Calculated properties

RbTlI2Br2 (Pnna)
functional: DD-r2SCANH with spin-orbit coupling
calculated band gap: 3.77 eV

WHfO₄ (P2₁/c)
functional: r2SCAN
calculated band gap: 0.16 eV

Ni₄FeSiTe₂ (R3m)
functional: r2SCAN
calculated band gap: 0.00 eV

BiZn2RhO5 (Pmmm)
functional: r2SCAN+rVV10
calculated band gap: 0.00 eV

Y2ScZrO5N (P31m)
functional: HSE06
calculated band gap: 3.36 eV

La2Sc4O9 (C2/m)
functional: HSE06
calculated band gap: 4.46 eV

Co₂Cd₄TlLi₂NaS₈ (P3̄m1)
functional: HSE06
calculated band gap: 2.29 eV

InAgF₄ (R3̄m)
functional: HSE06
calculated band gap: 2.82 eV

MoSi₂O₇ (C2)
functional: HSE06
calculated band gap: 5.40 eV

Re3HSe4 (Cmcm)
functional: r2SCAN+rVV10
calculated band gap: 1.13 eV

FeY (I4₁/amd)
functional: r2SCAN
calculated band gap: 0.00 eV

PaTh₃La₃O₁₃ (R3)
functional: HSE06
calculated band gap: 5.05 eV

W₄Sb₂Se₁₁ (P312)
functional: HSE06
calculated band gap: 0.84 eV

Zn₃Os (P6₃/mmc)
functional: r2SCAN
calculated band gap: 0.00 eV

Nb₄Fe₂O₁₃ (Cmmm)
functional: HSE06
calculated band gap: 1.75 eV

MnGaAs₂O₈ (I4̄)
functional: HSE06
calculated band gap: 3.63 eV